We ran RPBE on CaNi5Si3 (Cmcm) (compare: mixture) and found that its GGA-RPBE atomic volume is 14.34 Å³/atom and its energy of formation E_f at the RPBE level is -0.567 eV/atom.

We ran r²SCAN+U on RbPdCrF6 (F-43m) and found that its theoretical density is 4.33 g/cm³ and its formation energy with respect to competing phases is 41 meV atom⁻¹.

When Cs2RbYF6 (C2/c) is calculated with HSE06, the calculated minimum direct band gap is 8.21 eV.

We ran optB86b-vdW on NaMgSb (R-3m) and found that its theoretical density is 3.30 g/cm³.

We ran PBE on ZrPdAuZn (F-43m) and found that its magnetization M is 0.0 μB per atom.

We ran HSE06 on K2AgTaSe4 (Fddd) and found that its calculated band gap is 2.9 eV.

As measured, CdSnAs2 (I-42d) has a formation enthalpy of -60.7 kJ/mol. When chalcopyrite CdSnAs2 is calculated with r²SCAN+rVV10, the ΔEf is -0.2 eV/atom.

We ran r²SCAN+U on Li2MnVO4 (P2/m) (remark: the magnetic order is undecided) and found that its magnetization M is 0.8 μB per atom.